* MoCo3Pt4 (space group I4/mmm): DFT (PBEsol) mean atomic volume 13.4 A^3/atom